Computed values

According to r²SCAN-D4//ωB97X-D3(BJ), the gas-phase dissociation MgPh2 → MgPh + Ph (remark: not checked against measurements) has a bond dissociation energy at 0 K of 2.75 eV. According to B2GP-PLYP-D3(BJ)//ωB97X-D3(BJ), the gas-phase dissociation Co(vtms)(CO)2(NO) → Co(vtms)(CO)(NO) + CO (vtms: vinyltrimethylsilane) (remark: not checked against measurements) has a bond dissociation energy at 0 K of 1.30 eV. According to PBE0-D3(BJ)//ωB97X-D3(BJ), the gas-phase dissociation Cu(nacnac)(PF3) → Cu(nacnac) + PF3 (nacnac: N,N'-dimethyl-2,4-pentanediiminato) (remark: not checked against measurements) has a bond dissociation energy at 0 K of 1.32 eV. According to CCSD(T)//ωB97X-D3(BJ), the gas-phase dissociation InH(NMe2)2 → In(NMe2)2 + H (remark: not checked against measurements) has a bond dissociation energy at 0 K of 2.97 eV. According to CCSD(T)//ωB97X-D3(BJ), the gas-phase dissociation CuCp(CO) → Cu(CO) + Cp (remark: not checked against measurements) has a bond dissociation energy at 0 K of 4.31 eV. According to r²SCAN-D4//ωB97X-D3(BJ), the gas-phase dissociation CrO2(OH)(OtBu) → CrO2(OH) + OtBu (remark: not checked against measurements; the double hybrid and the other functionals disagree) has a bond dissociation energy at 0 K of 3.50 eV. According to CCSD(T)//ωB97X-D3(BJ), the HfF₄ + AsH₃ dissociation channel of the isolated HfF₄(AsH₃) molecule (remark: not checked against measurements) has a bond dissociation energy at 0 K of 0.30 eV. At the PBE0-D3(BJ)//ωB97X-D3(BJ) level, the gas-phase dissociation AlMe2(hmds) → AlMe2 + hmds (hmds: bis(trimethylsilyl)amido) (remark: not checked against measurements) shows a bond dissociation energy at 0 K of 4.69 eV. At the ωB97M-V//ωB97X-D3(BJ) level, the gas-phase dissociation RhCp(NCMe) → Rh(NCMe) + Cp (NCMe: acetonitrile) (remark: not checked against measurements) shows a bond dissociation energy at 0 K of 3.35 eV. According to CCSD(T)//ωB97X-D3(BJ), the TaF₄ + NCO dissociation channel of the isolated TaF₄(NCO) molecule (remark: not checked against measurements) has a bond dissociation energy at 0 K of 4.59 eV. At the PBE0-D3(BJ)//ωB97X-D3(BJ) level, the gas-phase dissociation Y(NEtMe)2(OH) → Y(NEtMe)(OH) + NEtMe (remark: not checked against measurements) shows a bond dissociation energy at 0 K of 3.32 eV. According to CCSD(T)//ωB97X-D3(BJ), the gas-phase dissociation AsPhCl2 → AsPhCl + Cl (remark: not checked against measurements) has a bond dissociation energy at 0 K of 3.16 eV. According to CCSD(T)//ωB97X-D3(BJ), the reaction SnCl₄(NH₃)(g) → SnCl₃(NH₃)(g) + Cl(g) (remark: not checked against measurements) has a bond dissociation energy at 0 K of 3.44 eV. At the PBE0-D3(BJ)//ωB97X-D3(BJ) level, the gas-phase dissociation W(CO)5(NMe3) → W(CO)5 + NMe3 (remark: not checked against measurements) shows a bond dissociation energy at 0 K of 1.53 eV. According to ωB97M-V//ωB97X-D3(BJ), the gas-phase dissociation NiMe2(tmeda) → NiMe2 + tmeda (tmeda: tetramethylethylenediamine) (remark: not checked against measurements; a ground state's spin is unsure) has a bond dissociation energy at 0 K of 1.73 eV. According to r²SCAN-D4//ωB97X-D3(BJ), the gas-phase dissociation PH(NEtMe)2 → P(NEtMe)2 + H (remark: not checked against measurements) has a bond dissociation energy at 0 K of 3.06 eV.